First-principles data

tetragonal LaRu2Ge2 (I4/mmm, #139), (100) surface plane, 6.4 Å slab by WC => N(E) within ~0.2 eV of E_F 0.801 states/eV per atom